Formula & Case & Functional & Remark & Passivation reaction energy (negative if exothermic) exchanging atoms with fcc Al and hcp Hf (Fermi level at mid-gap of amorphous InGa3Zn2O8) [eV] \\
\hline
O vacancy with 2 Al substituting for 2 neighboring Hf near the a-HfO$_2$/a-InGa$_3$Zn$_2$O$_8$ interface & 0.2 Å into the amorphous HfO2 from interface 1 & HSE06 & one site in one model; includes a wider rearrangement of the stack; a lower structure may be missing; a nearby site is lower; a lower state of another sort isn't counted; a hybrid's energy for a metal is a doubtful reference; not checked against measurements & 7.32 \\